Compound  System  Functional  Remark  Result
a-InGaZnO (In:Ga:Zn = 3:1:1)  O atom (neighbours In at 2.11 Å (which has 5 O), In at 2.16 Å (5 O), In at 2.26 Å (5 O), In at 2.52 Å (6 O)), quenched, defect-free, sample ID 8, 1 eV broadening applied, energy calibrant: measured ZnO peak  LAK with a full core hole on r2SCAN geometries  such values missed their lab check; a learned potential made the glass  O K-edge XANES onset energy at σ = 0.25 Mb 530.93 eV; O K-edge XAS intensity-weighted average energy (IWAE, 528–548 eV) 538.06 eV; 1st peak energy in O K-XANES (of 4 peaks) 532.8 eV; O K-edge XAS peak position (peak 2 of 4) 535.7 eV; O K-edge photoabsorption peak location (no. 3 of 4) 538.3 eV; energy position of peak 4 of 4 in the O K-edge X-ray absorption near-edge structure 544.2 eV
amorphous InGaZnO4 of low density (4.75 g/cm³)  O atom (neighbours Zn at 1.98 Å (which has 4 O), Zn at 1.99 Å (4 O), Zn at 2.02 Å (4 O), In at 2.07 Å (5 O)), defect-free, quenched sample 5, 1 eV broadening, energy scale calibrated to ZnO's measured peak  r2SCAN with half a core hole  such values missed their lab check; a learned potential made the glass  O K-edge XANES onset energy at σ = 0.25 Mb 532.13 eV; O K-edge XAS intensity-weighted average energy (IWAE, 528–548 eV) 538.80 eV; 1st peak energy in O K-XANES (of 2 peaks) 534.7 eV; O K-edge XAS peak position (peak 2 of 2) 541.5 eV
amorphous In-Ga-Zn oxide (In:Ga:Zn = 2:2:1)  O atom (neighbours Ga at 1.83 Å (which has 4 O), Zn at 1.99 Å (4 O), In at 2.18 Å (6 O)), defect-free, quenched sample 8, 1 eV broadening, energy scale calibrated to ZnO's measured peak  r2SCAN with a full core hole  such values missed their lab check; a learned potential made the glass  O K-edge XANES onset energy at σ = 0.25 Mb 531.83 eV; O K-edge XAS intensity-weighted average energy (IWAE, 528–548 eV) 538.44 eV; 1st peak energy in O K-XANES (of 2 peaks) 535.4 eV; O K-edge XAS peak position (peak 2 of 2) 538.3 eV
a-InGaO (In:Ga = 1:1)  O atom (of a hydroxyl; neighbours Ga at 2.10 Å (which has 5 O), In at 2.19 Å (6 O), In at 2.28 Å (6 O); H at 0.975 Å; 0.98 Å from the defect) at interstitial H (charge +1; as a hydroxyl; nearest metals In at 2.5 Å, Ga at 2.7 Å, In at 2.7 Å, In at 2.8 Å and Ga at 2.9 Å), broadened by 1 eV, energy scale aligned to the experimental peak of ZnO  r2SCAN with a full core hole  such values missed their lab check; a learned potential made the glass  O K-edge XANES onset energy at σ = 0.25 Mb 533.80 eV; O K-edge XAS intensity-weighted average energy (IWAE, 528–548 eV) 539.40 eV; O K-edge XAS peak position (only peak) 536.2 eV
amorphous Ga2O3 (a-Ga2O3)  O atom (neighbours Ga at 1.84 Å (which has 4 O), Ga at 1.84 Å (4 O), Ga at 1.90 Å (4 O)), no defects, quench no. 6, restructured to lower energy, spectral broadening 1 eV, energy calibration based on the experimental peak position of ZnO  r2SCAN with half a core hole  such values missed their lab check; a learned potential made the glass  O K-edge XANES onset energy at σ = 0.25 Mb 533.53 eV; O K-edge XAS intensity-weighted average energy (IWAE, 528–548 eV) 539.51 eV; O K-edge XAS peak position (only peak) 537.4 eV
amorphous In-Ga oxide (In:Ga = 1:5)  O atom (neighbours Ga at 1.87 Å (which has 4 O), Ga at 1.94 Å (5 O), Ga at 1.96 Å (5 O)), defect-free, quenched sample 7, 1 eV broadening, energy scale calibrated to ZnO's measured peak  r2SCAN with a full core hole  such values missed their lab check; a learned potential made the glass  O K-edge XANES onset energy at σ = 0.25 Mb 532.55 eV; O K-edge XAS intensity-weighted average energy (IWAE, 528–548 eV) 538.69 eV; 1st peak energy in O K-XANES (of 3 peaks) 535.0 eV; O K-edge XAS peak position (peak 2 of 3) 540.6 eV; O K-edge photoabsorption peak location (no. 3 of 3) 543.1 eV
a-InGaZnO (In:Ga:Zn = 1:3:2)  O atom (of those within 4 Å) whose 1s level changes most at an O vacancy (charge 0)  r2SCAN with a full core hole  such values missed their lab check; a learned potential made the glass; some sites include a lasting rearrangement of the glass  O K-edge XAS onset energy averaged over the 4 sites coordinated by 1 In, 2 Ga and 1 Zn (at a cross section of 0.25 Mb, broadened by 1 eV, aligned to the experimental ZnO peak) 532.24 eV; O K-edge XAS onset energy averaged over the 3 sites coordinated by 1 In, 1 Ga and 1 Zn (at a cross section of 0.25 Mb, broadened by 1 eV, aligned to the experimental ZnO peak) 532.02 eV; O K-edge NEXAFS centroid position (528 to 548 eV, broadened by 1 eV, energy axis calibrated on the experimental ZnO peak, mean of 32 absorbing sites) 538.68 eV; O K-edge absorption centroid (528–548 eV, 1 eV broadening, calibrated to the measured ZnO peak, minimum over 32 sites) 538.27 eV; spectral centre of mass of the O K-edge absorption (528 to 548 eV, 1 eV smearing, calibrated using the measured peak of ZnO, maximum among 32 sites) 539.21 eV
a-InZnO (In:Zn = 1:2)  O atom (neighbours Zn at 1.93 Å (which has 4 O), Zn at 1.94 Å (4 O), Zn at 1.99 Å (4 O), Zn at 2.00 Å (4 O)), quenched, defect-free, sample ID 6, 1 eV broadening applied, energy calibrant: measured ZnO peak  r2SCAN with half a core hole  such values missed their lab check; a learned potential made the glass  O K-edge XANES onset energy at σ = 0.25 Mb 532.35 eV; O K-edge XAS intensity-weighted average energy (IWAE, 528–548 eV) 539.01 eV; O K-edge XAS peak position (only peak) 536.4 eV
amorphous Ga-Zn oxide (Ga:Zn = 2:1)  O atom (of a hydroxyl; neighbours Ga at 1.91 Å (which has 5 O), Zn at 1.94 Å (4 O); H at 0.975 Å; 0.97 Å from the defect) at interstitial H (charge +1; as a hydroxyl; nearest metals Zn at 2.3 Å, Ga at 2.4 Å, Ga at 2.9 Å, Zn at 3.0 Å and Ga at 3.1 Å), 1 eV broadening, energy scale calibrated to ZnO's measured peak  LAK with a full core hole on r2SCAN geometries  such values missed their lab check; a learned potential made the glass; includes a lasting rearrangement of the glass  O K-edge XANES onset energy at σ = 0.25 Mb 533.86 eV; O K-edge XAS intensity-weighted average energy (IWAE, 528–548 eV) 539.63 eV; 1st peak energy in O K-XANES (of 2 peaks) 536.8 eV; O K-edge XAS peak position (peak 2 of 2) 542.6 eV
a-InGaZnO (In:Ga:Zn = 1:2:1)  O atom (neighbours In at 2.12 Å (which has 5 O), In at 2.18 Å (5 O), In at 2.19 Å (5 O), In at 2.23 Å (6 O); 2.71 Å from the defect) at an O vacancy (charge +2; the missing O was bonded to 2 In, 1 Ga and 1 Zn; nearest metals In at 2.3 Å, In at 2.5 Å, Ga at 2.5 Å, Zn at 2.5 Å and In at 3.3 Å), broadened by 1 eV, energy scale aligned to the experimental peak of ZnO  r2SCAN with a full core hole  such values missed their lab check; a learned potential made the glass  O K-edge XANES onset energy at σ = 0.25 Mb 531.41 eV; O K-edge XAS intensity-weighted average energy (IWAE, 528–548 eV) 538.16 eV; 1st peak energy in O K-XANES (of 2 peaks) 532.6 eV; O K-edge XAS peak position (peak 2 of 2) 541.0 eV
a-InZnO (In:Zn = 1:1)  O atom (neighbours Zn at 2.03 Å (which has 4 O), In at 2.10 Å (5 O), Zn at 2.10 Å (4 O), In at 2.20 Å (5 O)), quenched, defect-free, sample ID 7, 1 eV broadening applied, energy calibrant: measured ZnO peak  r2SCAN with a full core hole  such values missed their lab check; a learned potential made the glass  O K-edge XANES onset energy at σ = 0.25 Mb 531.51 eV; O K-edge XAS intensity-weighted average energy (IWAE, 528–548 eV) 538.55 eV; 1st peak energy in O K-XANES (of 4 peaks) 533.8 eV; O K-edge XAS peak position (peak 2 of 4) 535.5 eV; O K-edge photoabsorption peak location (no. 3 of 4) 539.8 eV; energy position of peak 4 of 4 in the O K-edge X-ray absorption near-edge structure 545.3 eV
a-InGaO (In:Ga = 1:2)  O atom (neighbours Ga at 1.88 Å (which has 5 O), Ga at 2.08 Å (5 O), In at 2.17 Å (5 O), In at 2.34 Å (5 O); 1.56 Å from the defect) at an O vacancy (charge +2; the missing O was bonded to 2 In and 1 Ga; nearest metals Ga at 2.0 Å, In at 2.1 Å, In at 2.5 Å, In at 3.0 Å and In at 3.2 Å), broadened by 1 eV, energy scale aligned to the experimental peak of ZnO  r2SCAN with half a core hole  such values missed their lab check; a learned potential made the glass  O K-edge XANES onset energy at σ = 0.25 Mb 532.08 eV; O K-edge XAS intensity-weighted average energy (IWAE, 528–548 eV) 538.72 eV; 1st peak energy in O K-XANES (of 2 peaks) 535.4 eV; O K-edge XAS peak position (peak 2 of 2) 538.7 eV